Simulation summary

Zr$_2$Ti$_2$NbN$_5$ (R-3m), Sn incorporated on the Nb sublattice (Sn$_{\mathrm{Nb}}$), substitution level 1/4 by rMS-RPBEl → near-Fermi-level density of states (DOS, window half-width ≈ 0.4 eV) 0.394 states/eV per atom
Sr4Ag2Cu2Bi3As (Imm2) by r2SCAN → near-Fermi-level density of states (DOS, window half-width ≈ 0.4 eV) 0.087 states/eV per atom, formation energy referenced to the P-6m2 phases of Sr$_2$AgCuAs$_2$ and Sr$_2$AgCuBi$_2$ 33.10 meV atom⁻¹
Fe3Ge (Pm-3m), Cd substituting for Fe, 1 in 24 by MS-B86bl → near-Fermi-level density of states (DOS, window half-width ≈ 0.4 eV) 0.667 states/eV per atom, spin polarization near the Fermi level -20.04 %, cell spin magnetic moment 50.35 μB, largest on-site spin moment 2.377 μB
CaPt$_7$Sb$_2$P$_2$ (I4/mmm), neutral Sb-on-Pt antisite (Sb$_{\mathrm{Pt}}$) (6-fold site), cell size N$_{atoms}$ = 24 by PBEsol (remark: doubtful: the average over energy may be far from the value at the Fermi level itself, and can even change the other way) → near-Fermi-level density of states (DOS, window half-width ≈ 0.4 eV) 0.360 states/eV per atom
In$_4$GaAlSb$_6$ (C2), Sn incorporated on the In sublattice (Sn$_{\mathrm{In}}$) (site 1 of 4), 8.33% Sn substitution by PBEsol → near-Fermi-level density of states (DOS, window half-width ≈ 0.4 eV) 0.408 states/eV per atom
GeSi3C3Sn (P3m1), P substituting for Si (site 2 of 6), 16.7% P by HSE06 → near-Fermi-level density of states (DOS, window half-width ≈ 0.4 eV) 0.101 states/eV per atom
pyrite-type PdSe$_2$, Mn incorporated on the Pd sublattice (Mn$_{\mathrm{Pd}}$), substitution level 1/8 by vdW-DF → near-Fermi-level density of states (DOS, window half-width ≈ 0.4 eV) 0.581 states/eV per atom
Fe$_6$CoSi (P4/mmm), Al incorporated on the Si sublattice (Al$_{\mathrm{Si}}$), substitution level 1/4 by PBEsol (remark: doubtful: the average over energy may be far from the value at the Fermi level itself, and can even change the other way) → near-Fermi-level density of states (DOS, window half-width ≈ 0.4 eV) 0.889 states/eV per atom, spin polarization near the Fermi level -8.10 %
Sr$_4$AgPtPd$_6$Al$_8$ (I-42m) by WC → near-Fermi-level density of states (DOS, window half-width ≈ 0.4 eV) 0.500 states/eV per atom
LaRu$_2$Ga$_2$ (I4/mmm), Au incorporated on the Ru sublattice (Au$_{\mathrm{Ru}}$), substitution level 1/10 by BEEF-vdW → near-Fermi-level density of states (DOS, window half-width ≈ 0.4 eV) 0.615 states/eV per atom
HfPdGe (P6$_3$mc) by HSE06 → near-Fermi-level density of states (DOS, window half-width ≈ 0.4 eV) 0.203 states/eV per atom
Y$_5$Ge$_2$O$_{12}$ (C2/m), Se incorporated on the O sublattice (Se$_{\mathrm{O}}$) (site 3 of 4), substitution level 1/24 by LDA → near-Fermi-level density of states (DOS, window half-width ≈ 0.4 eV) 0.000 states/eV per atom
YRu$_2$Zn$_2$C (P4/mmm), N incorporated on the C sublattice (N$_{\mathrm{C}}$), substitution level 1/4 by PBEsol → near-Fermi-level density of states (DOS, window half-width ≈ 0.4 eV) 0.440 states/eV per atom
Y2TeS (P63/mmc), neutral Te interstitial, 32-atom cell by r2SCAN → near-Fermi-level density of states (DOS, window half-width ≈ 0.4 eV) 0.313 states/eV per atom
Sc3S4 (I4/mmm), neutral S vacancy (4-fold site), 35-atom cell by r2SCAN → near-Fermi-level density of states (DOS, window half-width ≈ 0.4 eV) 0.416 states/eV per atom
Pt$_3$Pd$_3$Ge$_2$Si (P3), neutral Pt monovacancy (V$_{\mathrm{Pt}}$), cell size N$_{atoms}$ = 27 by optB88-vdW → near-Fermi-level density of states (DOS, window half-width ≈ 0.4 eV) 0.241 states/eV per atom